Calculated properties

* Hf2Ir (I4/mmm), (001) surface, 5.2 Å film: MVS calculated energy gap 0.0 eV
* In4GaP4As (Imm2, orthorhombic): MACE-MPA-0 (machine-learned potential) heat of formation -0.3 eV atom⁻¹
* SrTlO2Br (P21/m), (010) surface, 6.5 Å film: PBEsol+D3(BJ) calculated energy gap 2.1 eV
* MgBeZnTe3 (P3m1, trigonal), (11-20) face, 4.2 Å slab: HSE06 surface formation energy 0.2 J m-2
* In2GaP3 (R3), Pb substituting for In (site 2 of 2), 1 in 16: r²SCAN+rVV10 ΔE_sub 1.9 eV
* WPt5 (Cmmm), (010) surface, 5.9 Å film: r²SCAN+SOC average DOS within approximately ±0.2 eV of the Fermi level 1.162 states/eV per atom
* gallium nitride (GaN), (110) surface slab, thickness ~8 Å, Sc replacing the outermost Ga atoms: PBEsol absorptance of the freestanding film at 589 nm 4.075 %, absorptance of the freestanding film at 193 nm 18.95 %
* La2Cu2Ga (C2/m, monoclinic), Au-on-Cu substitution, sublattice concentration 1/14: HSE06 (remark: doubtful: it includes the strain energy of another functional's geometry) ΔE_sub -1.0 eV
* RbNaO (P4/nmm, tetragonal): HSE06 calculated energy gap 3.6 eV
* Mg2Pd3Sn3 (P63/mcm, hexagonal), Li-on-Mg substitution, sublattice concentration 1/8: HSE06 ΔE_sub -0.2 eV
* Hf2RhZn, (110) film, about 9 Å thick, with Cu for the outermost Rh: r2SCAN average DOS within approximately ±0.2 eV of the Fermi level 0.977 states/eV per atom
* Ga3Al2As4Sb (Cm, monoclinic), (010) face, 6.1 Å slab: HSE06 surface formation energy 0.7 J m-2
* Cu2HgGeSe2Te2 (Fmm2, orthorhombic), (110) face, 11.9 Å slab: LDA (remark: doubtful: the gap is so narrow that the bands may be crossed or inverted) calculated lowest direct band-gap energy E_dir 0.229 eV
* VNi2Ga (I4/mmm), (100) surface, 3.9 Å film: PBEsol average nearest-neighbor distance ⟨dNN⟩ 2.341 Å, vertical distance between the film's topmost and bottommost nuclei 2.270 Å, shortest interatomic contact 2.305 Å
* WMo3S2Te6 (Cm, monoclinic), neutral Te vacancy defect (site 5 of 6), 24-atom host supercell, chemical potentials taken from the elemental phases: revTPSS (remark: doubtful: it includes the strain energy of another functional's geometry) E_form 3.0 eV
* Ti3Pd3Ge2Si (P-62m, hexagonal): HSE06 calculated energy gap 0.0 eV